Calculated properties

Pd4Cu2InSn (Cmmm) / HSE / formation enthalpy -0.59 eV per atom